Calculated properties

Si, substitutional sulfur (S_Si), +1 charge state, S = 1/2, nearly tetrahedral (Td) symmetry
functional: r2SCAN on HSE06 geometries
combined contribution of all sulfur atoms to the net spin magnetisation: 0.04 electrons
combined contribution of all silicon atoms to the net spin magnetisation: 0.96 electrons